1. La2MnNbO6 (P21/c): r2SCAN+U magnetization M 0.4 Bohr magnetons per atom
2. TeOBr2Cl2 (P1): r²SCAN clamped-ion permittivity ε∞ computed with the r2SCAN functional 4.16
3. Li4PdPt2O8 (#12): r²SCAN volumetric mass density 6.91 g/cm^3, energy above the convex hull of competing phases 40 meV per atom, atomization energy per atom 4.23 eV per atom
4. CaMnPH (#129): r2SCAN+rVV10 formation energy -0.9 eV per atom
5. CrN (chromium mononitride) (#11): r²SCAN magnetization M 0.0 Bohr magnetons per atom
6. Li2MgSiO4 (lithium magnesium orthosilicate) (#31): HSE calculated smallest direct band-gap energy Eg,dir 6.84 eV
7. VRuAs (#129): r²SCAN largest atomic magnetic moment 1.64 Bohr magnetons, saturation magnetization 0.00 T, magnitude of the spin polarization at the Fermi level 0.0 %, min(E_non-FM) − EFM -87.4 meV per magnetic atom
8. Nd4O5(O2)2 (C2/m): r2SCAN+rVV10 (remark: 4f moments left out) magnetization M 0.0 Bohr magnetons per atom